{"formula": "orthorhombic MoAgCuTe4", "sg": "P222, no. 16", "xc": "HSE06", "calculated VBM–CBM gap [eV]": 0.56}
{"formula": "(110) orthorhombic VTiO4 surface", "sg": "C2221, no. 20", "case": "13.8 Å thick", "xc": "HSE06", "calculated VBM–CBM gap [eV]": 1.40}
{"formula": "(11-20) hexagonal Y4ZnC2Bi surface", "sg": "P-6m2, no. 187", "case": "7.2 Å thick", "xc": "HSE06", "calculated VBM–CBM gap [eV]": 0.00}
{"formula": "W2Au10Zn3Pd", "sg": "Amm2", "xc": "TM", "calculated VBM–CBM gap [eV]": 0.00}